Simulation summary

* Ga2AuBa in R-3m: r2SCAN imaginary part of the interband dielectric function at 0.5 eV 50, imaginary part of the interband dielectric function at 0.75 eV 36, imaginary part of the interband dielectric function at 1 eV 24, imaginary part of the interband dielectric function at 1.25 eV 18, imaginary part of the interband dielectric function at 1.5 eV 12, imaginary part of the interband dielectric function at 2 eV 7.8
* In4AuPdSr2 in Amm2: r2SCAN imaginary part of the interband dielectric function at 3 eV 13, imaginary part of the interband dielectric function at 5 eV 4.0
* Pt7HfCa2P3 in I-4m2: r2SCAN imaginary part of the interband dielectric function at 3 eV 14, imaginary part of the interband dielectric function at 5 eV 8.9
* Ba3Ag2Zn4 in C2/m: r2SCAN imaginary part of the interband dielectric function at 0.5 eV 70, imaginary part of the interband dielectric function at 0.75 eV 45, imaginary part of the interband dielectric function at 1 eV 38, imaginary part of the interband dielectric function at 1.25 eV 25, imaginary part of the interband dielectric function at 1.5 eV 14, imaginary part of the interband dielectric function at 2 eV 8.6
* Ag4TeSe5 in I4/m: r2SCAN imaginary part of the interband dielectric function at 0.5 eV 75, imaginary part of the interband dielectric function at 0.75 eV 31, imaginary part of the interband dielectric function at 1 eV 17, imaginary part of the interband dielectric function at 1.25 eV 19, imaginary part of the interband dielectric function at 1.5 eV 11, imaginary part of the interband dielectric function at 2 eV 20
* GaAuNb4C2 in P-6m2: r2SCAN imaginary part of the interband dielectric function at 0.5 eV 32, imaginary part of the interband dielectric function at 0.75 eV 48, imaginary part of the interband dielectric function at 1 eV 48, imaginary part of the interband dielectric function at 1.25 eV 35, imaginary part of the interband dielectric function at 1.5 eV 31, imaginary part of the interband dielectric function at 2 eV 20
* Al9Cu2Sr3 in Immm: r2SCAN imaginary part of the interband dielectric function at 0.5 eV 47, imaginary part of the interband dielectric function at 0.75 eV 45, imaginary part of the interband dielectric function at 1 eV 42, imaginary part of the interband dielectric function at 1.25 eV 31, imaginary part of the interband dielectric function at 1.5 eV 22, imaginary part of the interband dielectric function at 2 eV 23
* VRh2Pt in Ama2: r2SCAN imaginary part of the interband dielectric function at 3 eV 25, imaginary part of the interband dielectric function at 5 eV 8.0
* rock-salt HfN: r2SCAN imaginary part of the interband dielectric function at 0.5 eV 4.4, imaginary part of the interband dielectric function at 0.75 eV 1.9, imaginary part of the interband dielectric function at 1 eV 1.1, imaginary part of the interband dielectric function at 1.25 eV 0.79, imaginary part of the interband dielectric function at 1.5 eV 0.60, imaginary part of the interband dielectric function at 2 eV 0.41
* Sc2AsTe in P63/mmc: r2SCAN imaginary part of the interband dielectric function at 0.5 eV 0.13, imaginary part of the interband dielectric function at 0.75 eV 3.4, imaginary part of the interband dielectric function at 1 eV 7.0, imaginary part of the interband dielectric function at 1.25 eV 9.2, imaginary part of the interband dielectric function at 1.5 eV 15, imaginary part of the interband dielectric function at 2 eV 9.8
* HfWB2 in Amm2: r2SCAN imaginary part of the interband dielectric function at 3 eV 13, imaginary part of the interband dielectric function at 5 eV 14
* Y6Ge2Te3S in C2/m: r2SCAN+rVV10 imaginary part of the interband dielectric function at 0.5 eV 3.8, imaginary part of the interband dielectric function at 0.75 eV 3.8, imaginary part of the interband dielectric function at 1 eV 2.2, imaginary part of the interband dielectric function at 1.25 eV 5.2, imaginary part of the interband dielectric function at 1.5 eV 9.4, imaginary part of the interband dielectric function at 2 eV 9.9
* WMo3Te2Se4S2 in P3m1: r2SCAN+rVV10 imaginary part of the interband dielectric function at 3 eV 15, imaginary part of the interband dielectric function at 5 eV 14
* GaAg3La in Cm: r2SCAN imaginary part of the interband dielectric function at 0.5 eV 65, imaginary part of the interband dielectric function at 0.75 eV 70, imaginary part of the interband dielectric function at 1 eV 47, imaginary part of the interband dielectric function at 1.25 eV 34, imaginary part of the interband dielectric function at 1.5 eV 26, imaginary part of the interband dielectric function at 2 eV 15
* LiRuO2 in Pnnm: r2SCAN imaginary part of the interband dielectric function at 0.5 eV 18, imaginary part of the interband dielectric function at 0.75 eV 18, imaginary part of the interband dielectric function at 1 eV 8.6, imaginary part of the interband dielectric function at 1.25 eV 6.0, imaginary part of the interband dielectric function at 1.5 eV 7.0, imaginary part of the interband dielectric function at 2 eV 9.6
* Sn4PtPdCa2 in Amm2: r2SCAN imaginary part of the interband dielectric function at 3 eV 14, imaginary part of the interband dielectric function at 5 eV 6.5